gaseous WOCl4(py), name: tetrachlorooxo(pyridine)tungsten; binary-encounter-Bethe (BEB) theory on Hartree-Fock orbitals with an ωB97M-V threshold (remark: not checked against measurements); peak total electron-impact ionization cross section: 27.7 Å²; electron energy at the peak of the ionization cross section: 78 eV
SiH$_2$Cl$_2$* → SiHCl$_2$* + H* on Cl-precovered, Si-terminated CoSi$_2$(111) (9.0 Cl/nm²), 1.12 nm² surface supercell; rev-vdW-DF2 (remark: this method missed its lab check on clean surfaces' barriers; the surface itself rearranges; the layer rearranges into a higher form than its reference, and a lower one may exist; may include a further rebuilding of the surface; a lower path may have been missed); activation barrier from the adsorbed reactant: 2.12 eV; reverse activation barrier from the separately adsorbed products: 1.33 eV; energy of the transition state relative to the gas-phase reactant: 1.85 eV
reaction Ni(Cp)* → Ni* + (Cp)* on Ni/Si-terminated NiSi(111) precovered with 10.4 O per nm², 1.16 nm² surface supercell; optB88-vdW//rev-vdW-DF2 (remark: the same calculation in rev-vdW-DF2 missed its lab check on clean surfaces' barriers; the layer has a lower arrangement that the search missed; the saddle has no imaginary mode on a rigid slab; the surface itself rearranges; counts from the reactant's rearranged layer; the top may be too high, as its layer is in a higher form than the reactant's; the search may have missed a lower arrangement of the layer; may include a further rebuilding of the surface); energy of the transition state less that on the clean surface, both relative to the gas: -0.19 eV
amorphous In-Zn oxide (In:Zn = 1:2), Zn atom (bonded to 4 O; 3.08 Å from the defect) at an O vacancy holding two H (charge 0; as two H on metals; the missing O was bonded to 1 In and 3 Zn; nearest metals Zn at 1.8 Å, In at 1.8 Å, Zn at 2.2 Å, Zn at 2.7 Å and In at 3.2 Å); r²SCAN (remark: such values missed their lab check; a learned potential made the glass); quadrupole coupling C_Q of ⁶⁷Zn: 11.6 MHz; field-gradient asymmetry η: 0.80